When the reaction SiH2Cl2* → SiHCl2* + H* on Si-terminated MnP-type RhSi(011) (axes b < a < c) precovered with 12.6 Si per nm² (1.58 nm² cell) is calculated with optB88-vdW//rev-vdW-DF2 (remark: not checked against measurements; the search may have missed a lower arrangement of the layer), the reaction energy (each species adsorbed separately) is -0.74 eV.
We ran r2SCAN+rVV10 on the ligand transfer F* + AlCl(CH3)2 → Cl* + AlF(CH3)2, which hands Cl to a top Hf atom (originally bonded to 5 F and 3 O; already with 1 Cl in place of as many F) on fluorinated m-HfO2(-111), F areal density 18.3 × 10¹⁴ cm⁻² (1.31 nm² cell) (remark: not checked against measurements; the ligand ends on another atom; the starting surface has a lower form; the surface is metastable, as it has a lower form) and found that its reaction energy (from the most strongly bound state found to the separated products) is 2.02 eV.
When the etch step SF4(g) → F (on 1 Ga) + SF3 (on 1 Sb) (SF4 breaking its S-F bond) on bare (110)-oriented GaSb substrate (1.58 nm² cell) is calculated with HSE06-D3(BJ)//r2SCAN+rVV10 (remark: not checked against measurements), the reaction energy (from the separated reactants to the product) is -0.62 eV.
We ran rev-vdW-DF2 on the reaction Ru(acac)2(CO)2* + H* → Ru(acac)(CO)2* + Hacac* on Ru(10-11) (Hacac: acetylacetone (enol), acac: acetylacetonate) (remark: this method puts whole depositions too far uphill) and found that its reaction energy (each species adsorbed separately) is -0.41 eV.
When the reaction Cl(g) + H* → HCl(g) (abstraction by a radical) at a surface Ge atom on hydrogen-terminated Ge(110) surface (1.36 nm² cell) is calculated with HSE06-D3(BJ)//r2SCAN+rVV10 with a ωB97M-V cluster correction (remark: not checked against measurements), the reaction energy (from the separated reactants to the separated products) is -1.38 eV, the reaction energy (from the separated reactants to the adsorbed products, before desorption) is -1.55 eV and the desorption energy of the gaseous product is 0.17 eV.
When the reaction Ta(CH3O)2(NH2)* → Ta(CH3O)2* + NH2* on N-terminated ε-TaN(10-11) is calculated with RPBE//rev-vdW-DF2 (remark: this method puts whole depositions too far uphill), the reaction energy (each species adsorbed separately) is -0.56 eV.
We ran r2SCAN+rVV10 on the reaction Al-O + H2 → Al-H + H-O of one molecule with one Al-O bond in Zr2Al2O7 glass (mean over 3 typical bonds) (remark: this method missed its lab check on reaction energies; a learned potential made the glass; the search is unsure in glasses with a metal; many such bonds gave no path; at some sites the attacked bond doesn't fully break) and found that its reaction energy (from the free gas and the empty glass, negative if favourable) is 1.32 eV.
We ran r2SCAN+rVV10 on the reaction Ta-N + NH3 → Ta-NH2 + H-N of one molecule with one Ta-N bond in Ta3N5 glass (mean over 3 typical bonds) (remark: this method missed its lab check on reaction energies; a learned potential made the glass; the search is unsure in glasses with a metal; at some sites the attacked bond doesn't fully break; at some sites the search may have missed a lower form) and found that its reaction energy (from the free gas and the empty glass, negative if favourable) is 1.39 eV.
We ran optB88-vdW//rev-vdW-DF2 on the elementary step Al(C2H5)Cl* + * → Al(C2H5)* + Cl* on Ni2Al3(10-11) with Al termination (remark: this method puts whole depositions too far uphill) and found that its reaction energy (each species adsorbed separately) is -0.46 eV.
We ran rev-vdW-DF2 on r2SCAN+rVV10 geometries on the reaction Si-H + H2S → Si-SH + H2 of one molecule with one Si-H bond in hydrogenated a-Si containing 10 atomic percent hydrogen (represented by H12Si108) (at one 1.49 Å bond picked as typical, with the attacked Si bonded to 2 H and 2 Si, and the leaving H to 1 Si) (remark: the same calculation in r2SCAN+rVV10 missed its lab check on reaction energies; a learned potential made the glass; some cells of the glass have a lower form) and found that its reaction energy (from the free gas and the empty glass, with the by-product removed to the gas, negative if favourable) is -0.57 eV.
We ran rev-vdW-DF2 on the elementary step CH3OH* → CH3O* + H* on O-covered Mo(110) with 8.0 preadsorbed O atoms per nm² (1.12 nm² cell) (remark: not checked against measurements) and found that its reaction energy (each species adsorbed separately) is -1.26 eV.
When the reaction cyclo[CH2CH2CH2CH2CH2CH2CHCH]* → cyclo[CH2CH2CH2CHCH2CH2CHCH]* + H* on Pt(111) is calculated with optB88-vdW//rev-vdW-DF2 (remark: not checked against measurements), the reaction energy (each species adsorbed separately) is 0.13 eV.
When the reaction Zr(N(CH3)2)2(Cp)* → Zr(N(CH3)2)(Cp)* + N(CH3)2* on Al-terminated D023-ZrAl3(110) is calculated with RPBE//rev-vdW-DF2 (remark: this method puts whole depositions too far uphill), the reaction energy (each species adsorbed separately) is -1.02 eV.
When the reaction O-H* + O-La(OH)2* → (O)2La(OH)* + H2O (condensation; following O-H* + LaCp3 → O-La(C5H5)2* + CpH and then O-La(C5H5)2* + H2O → O-La(C5H5)(OH)* + CpH and then O-La(C5H5)(OH)* + H2O → O-La(OH)2* + CpH; the grafted La is bonded to two O and three OH of the surface) on amorphous SiO2 with a surface OH density of 4.1 nm⁻² (1.45 nm² cell) is calculated with RPBE//r2SCAN+rVV10 (remark: not checked against measurements; one patch of a glass that a learned potential made; other bonds change too; the initial surface has a lower form), the reaction energy (to the separated products) is 0.32 eV and the reaction energy (to the adsorbed products, before desorption) is -0.28 eV.
When OCHC(C)CHO(a) → CCCHO(a) + HCO(a) on the iridium (100) surface is calculated with r2SCAN+rVV10//rev-vdW-DF2 (remark: not checked against measurements), the reaction energy (each species adsorbed separately) is -0.38 eV.
We ran r2SCAN+rVV10 on the reaction O-H* + (O)2GaMe* → (O)3Ga* + CH4 (later ligand exchange; following O-H* + GaMe3 → O-GaMe2* + CH4 and then O-H* + O-GaMe2* → (O)2GaMe* + CH4; the grafted Ga is bonded to two O and one OH of the surface) on hydroxylated α-Al2O3(0001), with 15.3 bridging OH per nm² (1.37 nm² cell) (remark: not checked against measurements) and found that its reaction energy (to the separated products) is 0.56 eV, its reaction energy (to the adsorbed products, before desorption) is 0.37 eV and its desorption energy of the gaseous product is 0.19 eV.
When the reaction Ru(chd)(CO)3* → Ru(CO)3* + chd* on Al/Ru-terminated RuAl(110) (chd: 1,3-cyclohexadiene) is calculated with RPBE//rev-vdW-DF2 (remark: this method puts whole depositions too far uphill), the reaction energy (each species adsorbed separately) is -0.30 eV.
We ran RPBE//rev-vdW-DF2 on the surface reaction cyclo[C(CH3)(NCH3)N(CH3)Si](a) → SiC(CH3)(NCH3)2(a) on the Ni(111) facet (remark: not checked against measurements; a bond is so stretched that an adsorbate may be little more than its pieces) and found that its reaction energy (each species adsorbed separately) is 1.27 eV.
When the surface reaction MoO2Br2_ad → MoO2Br_ad + Br_ad on Si-terminated MoSi2(112) (tetragonal phase) in the presence of 12.1 coadsorbed O per nm² (1.24 nm² cell) is calculated with r2SCAN+rVV10//rev-vdW-DF2 (remark: this method puts whole depositions too far uphill; the surface itself rearranges; the layer rearranges into a higher form than its reference, and a lower one may exist; it may split as it lands; the layer has a lower arrangement that the search missed; may include a further rebuilding of the surface), the reaction energy (each species adsorbed separately) is -0.09 eV.
We ran rev-vdW-DF2 on r2SCAN+rVV10 geometries on the reaction Ge-Se + H2 → Ge-H + H-Se of one molecule with one Ge-Se bond in GeSe glass (at one 2.48 Å bond picked for a low transition state, with the attacked Ge bonded to 2 Se and 2 Ge, and the leaving Se to 2 Ge at an angle of 86° to the bond) (remark: the same calculation in r2SCAN+rVV10 missed its lab check on reaction energies; a learned potential made the glass; other bonds change too) and found that its reaction energy (from the free gas and the empty glass, negative if favourable) is 0.52 eV.
We ran RPBE//rev-vdW-DF2 on Al(CH2CHCH2)I(a) → AlI(a) + CH2CHCH2(a) at the Al-terminated NiAl(100) surface (remark: this method puts whole depositions too far uphill) and found that its reaction energy (each species adsorbed separately) is -1.03 eV.
When the reaction SiH4(g) + NH2* → NH(SiH3)* + H2(g) (exchange with a surface group; the molecule's Si atom gives one of its own H atoms to the leaving group, and takes the surface's) at a surface In atom on otherwise H-covered InN(0001) (H on three top atoms in four, a neighbouring In bears H, 1.30 nm² cell) is calculated with RPBE//r2SCAN+rVV10 (remark: not checked against measurements; the surface rearranged as it relaxed), the reaction energy (from the separated reactants to the separated products) is 0.13 eV.
When the reaction La-O + H2 → La-H + H-O of one molecule with one La-O bond in La2Si2O7 glass (at one 2.53 Å bond picked as typical, with the attacked La bonded to 8 O, and the leaving O to 4 La at angles of 93°, 103° and 111° to the bond) is calculated with PBE0-D3(BJ) on r2SCAN+rVV10 geometries (remark: the same calculation in r2SCAN+rVV10 missed its lab check on reaction energies; a learned potential made the glass; other bonds change too; the search is unsure in glasses with a metal; counted from a lower form of the glass), the reaction energy (from the free gas and the empty glass, negative if favourable) is 1.70 eV.
We ran rev-vdW-DF2//r2SCAN+rVV10 on the etch step ClF3(g) → ClF (on 1 Si) + 2 F (each on 1 Si) (ClF3 breaking its Cl-F bond) on β-Si3N4(0001) (clean surface) (1.50 nm² cell) (remark: not checked against measurements; the surface is metastable, as it has a lower form) and found that its reaction energy (from the separated reactants to the product) is -7.84 eV.